Computed values

Q: What does r2SCAN meta-GGA give for SrVSi$_{2}$O$_{6}$ (C2/c, #15)?
A: The calculated band gap is 2.12 eV.